First-principles data

According to LAK on r²SCAN geometries, an O atom (bonded to 2 In and 1 Zn at 1.97 to 2.10 Å) in a-InGaZnO$_4$ (low density, 5.24 g/cc) (defect-free, melt-quenched sample 4) (remark: such values missed their lab check; a learned potential made the glass; the sign means little, as η is near 1) has a quadrupole coupling C_Q of ¹⁷O of 4.26 MHz.